- rhombohedral Pb3Cd2S5 (space group R-3m): PBEsol (remark: doubtful) electron effective mass m* 0.19 m₀
- monoclinic WMoSSe3 (space group Pm), ε_[010] = +1.6%, uniaxial: GFN1-xTB (tight binding) (remark: doubtful: it relaxed to a cell whose proportions differ from the given one's by over 8%) electron effective mass m* 0.92 m₀
- C4H3F2N (space group Pbca): vdW-DF3-opt1 electron effective mass m* 0.66 m₀
- CuFeBr2I2 (space group P1), +2% biaxial strain in the (001) plane: r²SCAN electron effective mass m* 5.38 m₀
- BiAlBr6 (space group R-3): TASK electron effective mass m* 0.91 m₀
- InAl2P3 (space group C2/m), at 0.5 GPa: PBEsol (remark: doubtful) electron effective mass m* 0.21 m₀
- trigonal InScN2 (space group P-3m1): OFR2 electron effective mass m* 0.17 m₀
- monoclinic C6H8N2O2 (space group P2_1/c), at p = 4 GPa: OFR2 electron effective mass m* 2.23 m₀
- rhombohedral Rb3K2CuAsP (space group R-3m), R-3m atomic arrangement with 100% mixed pairs: r²SCAN electron effective mass m* 0.24 m₀
- GaVO4 (space group I41/a): SCAN electron effective mass m* 1.91 m₀
- orthorhombic BaAgLiSe2 (space group Cmme): HSE06 electron effective mass m* 0.21 m₀
- BP (space group P63/mmc), +0.75% biaxial strain in the (0001) plane: GFN1-xTB (tight binding) (remark: doubtful) electron effective mass m* 0.27 m₀; vs experiment: unstrained BP (zincblende, F-43m): electron mass 0.67 m_e (300 K)
- wurtzite GaP (space group P63mc), +1.5% shear strain between [1-100] and [0001]: r²SCAN (remark: doubtful) electron effective mass m* 0.30 m₀; vs experiment: unstrained GaP (zincblende, F-43m): electron mass 0.35 m_e (X minimum)
- tetragonal Na2O8IBr (space group I-4m2): TPSS electron effective mass m* 0.71 m₀
- C10H10Br2N2Pd (space group C2/m), -3% biaxial strain in the (100) plane: r2SCAN+rVV10 (remark: doubtful) electron effective mass m* 1.96 m₀
- monoclinic TiPtS4 (space group P2/m): SOGGA (remark: doubtful) electron effective mass m* 0.47 m₀
- Li3NbS2Se2 (space group Cmm2), +0.8% biaxial strain in the (100) plane: PBEsol electron effective mass m* 1.72 m₀
- monoclinic RbKCuP (space group P2_1/m): mBJ electron effective mass m* 0.50 m₀
- triclinic PdTe2Br6 (space group P-1), at p = 8 GPa: HSE06+D3(BJ) electron effective mass m* 0.45 m₀
- Ag2Al2S3Te (space group C2), +0.8% uniaxial strain along [001]: r²SCAN electron effective mass m* 0.23 m₀
- InGeS3 (space group C2/m), at 1.5 GPa: rev-vdW-DF2 electron effective mass m* 0.29 m₀
- pyrite-type SiN2, ε_[001] = -2.4%, uniaxial: r2SCAN+rVV10 electron effective mass m* 0.65 m₀
- orthorhombic C3H20N4Se10 (space group Fmm2): LDA electron effective mass m* 1.06 m₀
- LiLa2AgO2S2 (space group P-4m2): PBEsol (remark: doubtful) electron effective mass m* 0.39 m₀